r2SCAN+rVV10 gives Ra2 Se4 Zr1 (I4/mmm, no. 139) a shortest Zr–Se bond length of 2.60 Å and a shortest Ra–Se bond length of 3.29 Å. r2SCAN gives La3ZnSi2 (Pnma) a shortest Zn–Si bond length of 2.53 Å, a shortest La–Zn bond length of 3.08 Å and a shortest La–Si bond length of 3.14 Å. r2SCAN gives Al4 Ca3 O10 Zn1 (Pca2₁, no. 29) a shortest Al–O bond length of 1.73 Å, a shortest Zn–O bond length of 1.90 Å and a shortest Ca–O bond length of 2.31 Å. r2SCAN gives Y3Pd4Sn4 (Immm) a shortest Pd–Sn bond length of 2.63 Å and a shortest Y–Pd bond length of 3.14 Å. r2SCAN gives Ca2 La1 Zn3 (P4/mmm, no. 123) a shortest Ca–Zn bond length of 3.17 Å and a shortest La–Zn bond length of 3.25 Å. r2SCAN predicts that In9 Ni4 Pr11 (Cmmm, no. 65) has a shortest Pr–Ni bond length of 2.84 Å, a shortest Ni–In bond length of 2.99 Å and a shortest Pr–In bond length of 3.26 Å. r2SCAN+rVV10 gives Am1 Bi2 Na3 (P3̄m1, no. 164) a shortest Na–Bi bond length of 3.08 Å, a shortest Na–Na bond length of 3.25 Å and a shortest Am–Bi bond length of 3.40 Å. r2SCAN+rVV10 gives vivianite-type Mg₃(PO₄)₂·8H₂O a shortest H–O bond length of 0.98 Å, a shortest P–O bond length of 1.54 Å and a shortest Mg–O bond length of 2.01 Å. r2SCAN+U predicts that Cl5 Pu2 (C2/c, no. 15) has a shortest Pu–Cl bond length of 2.82 Å. r2SCAN+rVV10 predicts that La6 S5 Sb1 (C2/m, no. 12) has a shortest La–S bond length of 2.87 Å and a shortest La–Sb bond length of 3.12 Å. r2SCAN predicts that Al5 La2 Rh3 (Ibam, no. 72) has a shortest Rh–Al bond length of 2.49 Å and a shortest La–Al bond length of 3.15 Å. r2SCAN gives Ni6 Pd2 Pt1 (P4₂/mnm, no. 136) a shortest Ni–Ni bond length of 2.43 Å, a shortest Ni–Pd bond length of 2.53 Å and a shortest Ni–Pt bond length of 2.59 Å.